Calculations on a two-dimensional structure of alpha-SnSe (1 layer) with rev-vdW-DF2 yield a cleavage energy Ecl of 0.49 J/m².

Calculations on NaLiTa2O6 (R3, #146) with PBEsol yield a mean clamped-ion dielectric constant of 3.946, a n_avg (long-wavelength limit, mean over directions) of 1.986 and a refractive index difference ne − no of -0.350.

Calculations on a neutral Ge-on-Si antisite (Ge_Si) (site 2 of 2) in ordered Sn0.25Si0.25Ge0.5 (R3m, #160) (32-atom cell, from the pure elements) with PBE yield a formation energy E_f of -0.17 eV.

With r2SCAN, we obtain for Ta2NbAlCN3 (Pmm2, #25) an average distance from Ta to its 6 nearest neighbors of 2.185 Å.